Relaxed structures from a DFT study of these cases:
- HfCl4 adsorbed on a full inhibitor layer of phenylphosphonic acid (bound by PhPO3H2 → PC6H6O3* + ½ H2; 4.7 per nm²) on bare Cu(111)
- the reaction [C6H6O3P]* + HfCl4 → Cl* + [C6H6O3P]HfCl3* at a full inhibitor layer of phenylphosphonic acid (bound by PhPO3H2 → PC6H6O3* + ½ H2; 4.7 per nm²) on bare Cu(111)
- the reaction HfCl4 → HfCl3* + Cl* at a full inhibitor layer of phenylphosphonic acid (bound by PhPO3H2 → PC6H6O3* + ½ H2; 4.7 per nm²) on bare Cu(111)
- HfCl4 adsorbed on a full inhibitor layer of phenylphosphonic acid (bound by PhPO3H2 → PC6H6O3* + ½ H2; 4.7 per nm²), less one molecule per cell, on bare Cu(111)
- the reaction HfCl4 → HfCl3* + Cl* at a full inhibitor layer of phenylphosphonic acid (bound by PhPO3H2 → PC6H6O3* + ½ H2; 4.7 per nm²), less one molecule per cell, on bare Cu(111)
- the reaction HfCl4 → HfCl4* (between the inhibitors) at a full inhibitor layer of phenylphosphonic acid (bound by PhPO3H2 → PC6H6O3* + ½ H2; 4.7 per nm²), less one molecule per cell, on bare Cu(111)

They can include metastable forms and reference structures, such as a clean host or a free molecule. Learned potentials proposed many of the starting structures, and made any amorphous part.

A slab (C36Cl4Cu108H36HfO18P6), relaxed in r2SCAN+rVV10 with the first 54 atoms held:
209
Lattice="13.0813 0 0 -6.5407 11.3288 0 0 0 30" pbc="T T F"
Cu 2.907 0 6
Cu 7.267 0 6
Cu 11.628 0 6
Cu 0.727 1.259 6
Cu 5.087 1.259 6
Cu 9.448 1.259 6
Cu -1.454 2.518 6
Cu 2.907 2.518 6
Cu 7.267 2.518 6
Cu 0.727 3.776 6
Cu 5.087 3.776 6
Cu 9.448 3.776 6
Cu -1.454 5.035 6
Cu 2.907 5.035 6
Cu 7.267 5.035 6
Cu -3.634 6.294 6
Cu 0.727 6.294 6
Cu 5.087 6.294 6
Cu -1.454 7.553 6
Cu 2.907 7.553 6
Cu 7.267 7.553 6
Cu -3.634 8.811 6
Cu 0.727 8.811 6
Cu 5.087 8.811 6
Cu -5.814 10.07 6
Cu -1.453 10.07 6
Cu 2.907 10.07 6
Cu 1.454 0 8.056
Cu 5.814 0 8.056
Cu 10.174 0 8.056
Cu -0.727 1.259 8.056
Cu 3.634 1.259 8.056
Cu 7.994 1.259 8.056
Cu 1.454 2.518 8.056
Cu 5.814 2.518 8.056
Cu 10.174 2.518 8.056
Cu -0.727 3.776 8.056
Cu 3.634 3.776 8.056
Cu 7.994 3.776 8.056
Cu -2.907 5.035 8.056
Cu 1.454 5.035 8.056
Cu 5.814 5.035 8.056
Cu -0.727 6.294 8.056
Cu 3.634 6.294 8.056
Cu 7.994 6.294 8.056
Cu -2.907 7.553 8.056
Cu 1.454 7.553 8.056
Cu 5.814 7.553 8.056
Cu -5.087 8.811 8.056
Cu -0.727 8.811 8.056
Cu 3.634 8.811 8.056
Cu -2.907 10.07 8.056
Cu 1.454 10.07 8.056
Cu 5.814 10.07 8.056
Cu 4.358 0 10.081
Cu 8.706 -0.001 10.101
Cu 10.901 1.242 10.094
Cu 2.156 1.253 10.123
Cu 6.532 1.268 10.096
Cu 0.01 2.518 10.134
Cu 4.336 2.51 10.134
Cu 8.725 2.506 10.134
Cu 6.527 3.768 10.15
Cu 10.891 3.759 10.093
Cu 0.007 5.009 10.098
Cu 4.36 5.009 10.14
Cu 8.699 5.004 10.121
Cu -2.193 6.287 10.063
Cu 2.18 6.26 10.084
Cu 6.526 6.271 10.134
Cu -0.014 7.536 10.07
Cu 4.367 7.517 10.082
Cu 8.703 7.545 10.105
Cu -2.199 8.82 10.124
Cu 2.169 8.791 10.052
Cu 6.546 8.818 10.113
Cu -4.369 10.035 10.128
Cu -0.012 10.067 10.075
Cu 4.354 10.052 10.058
Cu -6.525 11.321 10.122
Cu 2.158 3.753 10.153
Cu 9.474 1.189 12.145
Cu 5.054 1.269 12.11
Cu 7.302 2.501 12.138
Cu 11.61 2.503 12.092
Cu 2.854 5.041 12.144
Cu -1.465 5.077 12.057
Cu -3.618 6.292 12.069
Cu 0.728 6.331 12.101
Cu -1.428 7.541 12.094
Cu 2.879 7.539 12.069
Cu 7.25 7.573 12.118
Cu 0.721 8.783 12.067
Cu 5.057 8.787 12.064
Cu -1.466 10.026 12.144
Cu 2.881 9.996 12.055
Cu 5.058 11.239 12.062
Cu -3.638 11.294 12.068
Cu 0.761 11.301 12.096
Cu 0.661 1.273 12.198
Cu 2.826 2.477 12.176
Cu 5.08 3.761 12.185
Cu 9.503 3.788 12.178
Cu 7.3 5.049 12.192
Cu 5.026 6.309 12.176
Cu -3.601 8.757 12.23
Cu -5.778 10.054 12.212
Cu 0.661 3.838 12.258
Cl 5.87 0.069 13.91
O -0.05 1.44 14.142
O 5.072 3.401 14.144
O 9.546 1.101 14.215
O 2.77 2.3 14.153
O 0.223 4.17 14.21
O 4.992 6.377 14.211
O 9.876 3.63 14.302
O 7.282 5.158 14.266
O -3.521 8.073 14.323
O -5.615 10.418 14.264
O 4.978 10.756 14.341
H 10.759 0.08 14.439
O 7.584 2.593 14.403
H 7.266 3.543 14.488
O 7.047 7.663 14.458
H -2.404 4.85 14.644
H 8.048 7.77 14.554
P 12.935 0.06 14.744
O 3.023 4.75 14.719
H 3.729 5.458 14.687
O -1.799 5.657 14.74
P 9.112 2.425 14.815
P 3.701 3.308 14.79
P 6.388 6.265 14.805
Cl 2.074 9.576 14.766
O 0.441 6.623 14.934
H -4.079 10.488 14.92
P -0.304 5.274 15.059
O -3.158 10.371 15.298
O -1.282 8.708 15.403
P -2.81 8.846 15.417
H 5.053 1.138 16.135
Hf 0.632 8.282 16.06
C 12.924 0.047 16.535
C 3.89 2.911 16.528
H 9.291 6.29 16.465
H 7.949 0.507 16.588
C 9.141 2.308 16.594
H 0.475 2.906 16.649
H 6.826 4.038 16.627
C 6.251 6.116 16.575
H 1.899 0.688 16.704
H 4.335 10.715 16.705
C -0.272 4.906 16.807
H 5.625 8.162 16.837
C 4.607 1.766 16.897
H 10.298 4.091 16.922
C -3.353 8.32 17.034
C 1.011 0.361 17.236
C 8.47 1.237 17.198
H 2.799 4.621 17.239
C 6.509 4.898 17.204
C 5.243 10.974 17.237
C 0.166 3.695 17.326
H -1.12 6.843 17.288
C -3.727 6.999 17.284
C 5.827 7.215 17.325
Cl 2.381 7.25 17.317
C 9.793 3.252 17.383
C 3.327 3.717 17.515
C -0.676 5.925 17.675
H -2.978 10.253 17.89
Cl 0.041 9.532 18.029
C -3.269 9.23 18.09
C 4.742 1.433 18.238
H 5.307 0.551 18.512
C 1.039 0.242 18.618
C 8.473 1.111 18.579
C 6.345 4.78 18.577
C 9.091 6.595 18.584
C 5.276 10.874 18.622
C 0.217 3.525 18.706
C 5.662 7.09 18.696
C 9.796 3.117 18.766
H 8.802 5.572 18.774
C 3.458 3.375 18.856
H 7.961 0.274 19.035
C -0.597 5.767 19.048
H 1.953 0.48 19.15
H 0.558 2.583 19.11
H 6.548 3.83 19.056
C 4.16 2.234 19.219
H 4.384 10.561 19.153
C 5.918 5.874 19.32
H 5.329 7.944 19.274
C 6.447 11.159 19.312
C 9.142 2.047 19.362
H 10.317 3.848 19.37
C -3.547 8.821 19.385
H 3.02 4.016 19.612
C -0.141 4.558 19.562
C -3.902 7.501 19.632
H -0.891 6.581 19.699
H -3.482 9.533 20.2
H 4.272 1.973 20.266
H 9.152 1.941 20.441
H 5.784 5.779 20.392
H 6.478 11.064 20.392
H -0.074 4.417 20.635
H -4.118 7.176 20.644

A slab (C36Cl4Cu108H36HfO18P6), relaxed in r2SCAN+rVV10 with the first 54 atoms held:
209
Lattice="13.0813 0 0 -6.5407 11.3288 0 0 0 30" pbc="T T F"
Cu 2.907 0 6
Cu 7.267 0 6
Cu 11.628 0 6
Cu 0.727 1.259 6
Cu 5.087 1.259 6
Cu 9.448 1.259 6
Cu -1.454 2.518 6
Cu 2.907 2.518 6
Cu 7.267 2.518 6
Cu 0.727 3.776 6
Cu 5.087 3.776 6
Cu 9.448 3.776 6
Cu -1.454 5.035 6
Cu 2.907 5.035 6
Cu 7.267 5.035 6
Cu -3.634 6.294 6
Cu 0.727 6.294 6
Cu 5.087 6.294 6
Cu -1.454 7.553 6
Cu 2.907 7.553 6
Cu 7.267 7.553 6
Cu -3.634 8.811 6
Cu 0.727 8.811 6
Cu 5.087 8.811 6
Cu -5.814 10.07 6
Cu -1.453 10.07 6
Cu 2.907 10.07 6
Cu 1.454 0 8.056
Cu 5.814 0 8.056
Cu 10.174 0 8.056
Cu -0.727 1.259 8.056
Cu 3.634 1.259 8.056
Cu 7.994 1.259 8.056
Cu 1.454 2.518 8.056
Cu 5.814 2.518 8.056
Cu 10.174 2.518 8.056
Cu -0.727 3.776 8.056
Cu 3.634 3.776 8.056
Cu 7.994 3.776 8.056
Cu -2.907 5.035 8.056
Cu 1.454 5.035 8.056
Cu 5.814 5.035 8.056
Cu -0.727 6.294 8.056
Cu 3.634 6.294 8.056
Cu 7.994 6.294 8.056
Cu -2.907 7.553 8.056
Cu 1.454 7.553 8.056
Cu 5.814 7.553 8.056
Cu -5.087 8.811 8.056
Cu -0.727 8.811 8.056
Cu 3.634 8.811 8.056
Cu -2.907 10.07 8.056
Cu 1.454 10.07 8.056
Cu 5.814 10.07 8.056
Cu 2.153 1.246 10.121
Cu 10.897 1.233 10.089
Cu 6.528 1.26 10.092
Cu 0.005 2.511 10.123
Cu 4.331 2.503 10.131
Cu 8.722 2.497 10.127
Cu 2.154 3.744 10.147
Cu 6.522 3.76 10.143
Cu 10.887 3.752 10.087
Cu 0.003 5.002 10.095
Cu 4.356 5.002 10.132
Cu 8.694 4.997 10.116
Cu -2.197 6.279 10.061
Cu 2.175 6.253 10.081
Cu 6.522 6.265 10.13
Cu -0.018 7.528 10.066
Cu 4.361 7.51 10.082
Cu 8.699 7.537 10.1
Cu -2.203 8.812 10.118
Cu 2.165 8.784 10.052
Cu 6.541 8.811 10.109
Cu -4.373 10.027 10.122
Cu 4.348 10.043 10.058
Cu -0.017 10.059 10.072
Cu -6.53 11.313 10.115
Cu -2.187 11.321 10.078
Cu 2.163 11.319 10.098
Cu 9.47 1.18 12.14
Cu 5.048 1.262 12.107
Cu 7.297 2.494 12.13
Cu 11.606 2.494 12.078
Cu 2.85 5.031 12.134
Cu -1.468 5.064 12.055
Cu -3.622 6.283 12.066
Cu 0.722 6.32 12.1
Cu -1.436 7.529 12.086
Cu 2.871 7.529 12.072
Cu 7.245 7.567 12.112
Cu 0.712 8.774 12.065
Cu 5.051 8.78 12.065
Cu -1.471 10.018 12.138
Cu 2.873 9.987 12.062
Cu 5.053 11.232 12.058
Cu -3.645 11.289 12.066
Cu 0.754 11.294 12.09
Cu 0.66 1.265 12.182
Cu 2.822 2.47 12.18
Cu 0.659 3.826 12.25
Cu 5.074 3.753 12.181
Cu 9.498 3.779 12.168
Cu 7.295 5.041 12.186
Cu 5.021 6.299 12.168
Cu -3.606 8.751 12.221
Cu -5.784 10.05 12.207
Cl 5.864 0.067 13.909
O -0.072 1.434 14.116
O 5.067 3.399 14.138
O 9.543 1.094 14.208
O 2.759 2.305 14.158
O 0.232 4.162 14.21
O 4.994 6.372 14.199
O 9.87 3.623 14.29
O 7.282 5.149 14.261
O -3.524 8.063 14.32
O -5.619 10.419 14.266
H 10.755 0.067 14.44
O 7.579 2.581 14.388
O 7.052 7.656 14.426
O 4.974 10.743 14.357
H 7.256 3.527 14.48
H 8.053 7.764 14.531
H -2.398 4.834 14.635
P 12.928 0.062 14.739
O 3.026 4.752 14.733
H 3.731 5.458 14.687
O -1.796 5.642 14.737
Cl 2.067 9.571 14.73
P 9.106 2.419 14.802
P 3.699 3.308 14.791
P 6.392 6.262 14.79
O 0.437 6.625 14.906
H -4.089 10.48 14.912
P -0.297 5.271 15.05
O -3.167 10.364 15.288
O -1.288 8.705 15.401
P -2.817 8.841 15.413
Hf 0.631 8.279 16.039
H 5.033 1.117 16.122
C 12.93 0.079 16.529
C 3.901 2.908 16.528
H 9.312 6.281 16.477
H 7.889 0.548 16.597
C 9.134 2.312 16.581
H 6.834 4.062 16.646
C 6.259 6.139 16.561
H 1.911 0.705 16.676
H 0.524 2.937 16.677
H 4.337 10.769 16.721
C -0.253 4.927 16.803
H 5.638 8.19 16.789
C 4.607 1.754 16.888
H 10.349 4.059 16.886
C -3.359 8.322 17.03
C 1.022 0.398 17.218
C 8.437 1.267 17.198
H 2.841 4.631 17.249
C 6.516 4.931 17.21
C 5.249 11.031 17.244
C 0.208 3.733 17.341
H -1.13 6.857 17.254
C -3.717 6.998 17.29
Cl 2.388 7.25 17.285
C 5.839 7.252 17.293
C 9.822 3.241 17.358
C 3.361 3.722 17.521
C -0.667 5.955 17.656
H -3.008 10.265 17.872
Cl 0.057 9.54 18.006
C -3.289 9.241 18.079
C 4.758 1.422 18.228
H 5.314 0.532 18.495
C 1.056 0.309 18.602
C 8.445 1.152 18.58
C 6.352 4.837 18.584
C 9.104 6.6 18.593
C 5.286 10.962 18.632
C 9.833 3.115 18.743
C 0.273 3.59 18.723
C 5.675 7.15 18.666
H 8.831 5.575 18.791
C 3.51 3.382 18.861
H 7.91 0.335 19.046
C -0.579 5.823 19.031
H 1.975 0.548 19.124
H 0.635 2.662 19.14
H 6.554 3.895 19.08
C 4.203 2.234 19.216
H 5.344 8.014 19.229
H 4.394 10.67 19.173
H 10.383 3.834 19.336
C 5.927 5.943 19.31
C 6.463 11.252 19.31
C 9.148 2.073 19.351
C -3.568 8.84 19.377
H 3.091 4.031 19.621
C -0.096 4.633 19.563
C -3.906 7.517 19.634
H -0.882 6.644 19.668
H -3.516 9.56 20.185
H 4.33 1.974 20.262
H 9.159 1.975 20.431
H 5.795 5.867 20.383
H 6.498 11.181 20.391
H -0.018 4.512 20.638
H -4.122 7.198 20.647

A slab (C36Cl4Cu108H36HfO18P6), relaxed in r2SCAN+rVV10 with the first 54 atoms held:
209
Lattice="13.0813 0 0 -6.5407 11.3288 0 0 0 30" pbc="T T F"
Cu 2.907 0 6
Cu 7.267 0 6
Cu 11.628 0 6
Cu 0.727 1.259 6
Cu 5.087 1.259 6
Cu 9.448 1.259 6
Cu -1.454 2.518 6
Cu 2.907 2.518 6
Cu 7.267 2.518 6
Cu 0.727 3.776 6
Cu 5.087 3.776 6
Cu 9.448 3.776 6
Cu -1.454 5.035 6
Cu 2.907 5.035 6
Cu 7.267 5.035 6
Cu -3.634 6.294 6
Cu 0.727 6.294 6
Cu 5.087 6.294 6
Cu -1.454 7.553 6
Cu 2.907 7.553 6
Cu 7.267 7.553 6
Cu -3.634 8.811 6
Cu 0.727 8.811 6
Cu 5.087 8.811 6
Cu -5.814 10.07 6
Cu -1.453 10.07 6
Cu 2.907 10.07 6
Cu 1.454 0 8.056
Cu 5.814 0 8.056
Cu 10.174 0 8.056
Cu -0.727 1.259 8.056
Cu 3.634 1.259 8.056
Cu 7.994 1.259 8.056
Cu 1.454 2.518 8.056
Cu 5.814 2.518 8.056
Cu 10.174 2.518 8.056
Cu -0.727 3.776 8.056
Cu 3.634 3.776 8.056
Cu 7.994 3.776 8.056
Cu -2.907 5.035 8.056
Cu 1.454 5.035 8.056
Cu 5.814 5.035 8.056
Cu -0.727 6.294 8.056
Cu 3.634 6.294 8.056
Cu 7.994 6.294 8.056
Cu -2.907 7.553 8.056
Cu 1.454 7.553 8.056
Cu 5.814 7.553 8.056
Cu -5.087 8.811 8.056
Cu -0.727 8.811 8.056
Cu 3.634 8.811 8.056
Cu -2.907 10.07 8.056
Cu 1.454 10.07 8.056
Cu 5.814 10.07 8.056
Cu 2.184 1.245 10.119
Cu 6.524 1.234 10.086
Cu 10.875 1.224 10.129
Cu -0.005 2.497 10.072
Cu 4.329 2.51 10.117
Cu 8.717 2.501 10.088
Cu 2.182 3.767 10.123
Cu 6.514 3.774 10.076
Cu 10.875 3.758 10.087
Cu -0.003 5.026 10.071
Cu 4.349 5.024 10.116
Cu 8.708 5.018 10.083
Cu -2.181 6.291 10.095
Cu 2.189 6.277 10.08
Cu 6.552 6.285 10.119
Cu -0.011 7.549 10.096
Cu 4.359 7.547 10.1
Cu 8.715 7.553 10.1
Cu -2.169 8.791 10.136
Cu 2.17 8.81 10.106
Cu 6.532 8.773 10.126
Cu -0.002 10.043 10.115
Cu -4.362 10.061 10.109
Cu 4.36 10.061 10.134
Cu -2.21 11.297 10.121
Cu 2.165 11.32 10.133
Cu 6.521 11.312 10.096
Cu 7.199 2.49 12.034
Cu 0.728 6.238 12.04
Cu 5.038 1.248 12.091
Cu 0.691 1.266 12.083
Cu -1.459 2.527 12.091
Cu 5.061 3.745 12.137
Cu 0.678 3.759 12.093
Cu 9.487 3.783 12.13
Cu -1.461 4.997 12.094
Cu 7.262 5.01 12.101
Cu 5.111 6.275 12.095
Cu 9.461 6.266 12.082
Cu 2.917 7.533 12.08
Cu -3.601 8.807 12.134
Cu 7.258 10.036 12.075
Cu 2.88 10.054 12.142
Cu 0.684 11.324 12.141
Cu 11.648 0.028 12.188
Cu 9.426 1.266 12.171
Cu 2.864 2.533 12.188
Cu 2.891 5.047 12.177
Cu -1.468 7.482 12.185
Cu 7.326 7.524 12.206
Cu 0.717 8.772 12.154
Cu 5.09 8.781 12.152
Cu -1.472 10.059 12.157
Cu -3.678 11.307 12.211
O 8.072 3.72 13.727
O 1.15 7.567 13.861
O 8.837 1.366 14.139
O 2.403 2.633 14.129
O 2.243 0.125 14.215
O 5.297 6.328 14.246
O 7.941 7.082 14.171
O 4.877 8.725 14.212
Cl -0.225 10.519 14.229
O 5.269 11.274 14.181
O 5.059 3.914 14.33
O -1.303 7.105 14.362
H 5.096 7.33 14.425
O 2.97 10.227 14.43
O 2.977 5.335 14.465
O -3.224 8.729 14.504
H -2.427 8.104 14.596
H 2.625 11.161 14.55
H 1.328 5.084 14.668
O 0.356 5.285 14.676
H -5.018 10.364 14.724
P 8.194 2.596 14.775
H 10.959 3.189 14.773
H 5.724 3.326 14.829
P 0.143 6.866 14.769
P 4.533 10.1 14.776
P 2.732 1.394 14.933
P 4.398 5.219 14.903
P -4.626 8.215 15.017
O 7.56 9.476 14.958
O 4.254 1.253 15.188
O 6.771 2.312 15.335
C 10.612 3.253 15.802
C 9.257 3.109 16.104
H 1.709 8.939 16.158
H 6.833 5.236 16.346
Hf 5.792 0.681 16.374
H 1.792 3.67 16.396
H -2.962 6.267 16.428
C 0.459 7.226 16.489
C 4.715 10.115 16.545
H 11.679 0.889 16.586
C 2.042 1.553 16.575
H -0.501 3.487 16.581
C 4.694 5.321 16.645
C -4.46 7.79 16.743
C -1.552 3.419 16.824
H 4.333 8.011 16.817
C 1.269 8.28 16.895
Cl 8.023 0.174 17.134
C 1.77 2.825 17.073
C 6.027 5.3 17.071
H -0.747 5.568 17.127
H -4.269 10.804 17.073
H 2.633 5.536 17.236
C -3.527 6.838 17.159
C 4.996 11.325 17.18
C 4.552 8.955 17.3
Cl -1.687 10.005 17.252
C 2.029 0.461 17.442
C 8.825 3.181 17.427
C -0.113 6.383 17.445
H 7.165 9.239 17.372
C 3.66 5.46 17.571
H 7.777 3.052 17.664
C 7.892 8.507 17.694
C -1.979 3.45 18.147
Cl 5.189 2.066 18.19
C 1.485 8.493 18.252
C 1.501 3.005 18.423
C 9.75 3.35 18.447
C 6.315 5.375 18.423
C -3.299 6.653 18.515
C 11.63 0.047 18.562
H 2.08 9.337 18.565
H 7.347 5.36 18.749
C 4.666 9.009 18.683
C 1.769 0.643 18.79
H 1.301 4.002 18.8
H -2.559 5.935 18.834
C 0.13 6.585 18.794
H -1.247 3.547 18.943
C 3.961 5.525 18.924
H 11.84 0.991 19.046
C 8.109 8.293 19.047
C 0.929 7.648 19.199
C 1.513 1.917 19.285
C 5.283 5.472 19.348
H 4.539 8.104 19.261
C 4.925 10.219 19.314
H 9.412 3.378 19.477
H -0.317 5.925 19.53
C -4.009 7.383 19.459
H -4.751 11.118 19.456
H 3.158 5.626 19.644
H 7.526 8.846 19.774
H 1.329 2.06 20.344
H 1.109 7.825 20.254
H 5.512 5.519 20.406
H 5 10.26 20.395
H -3.814 7.235 20.515
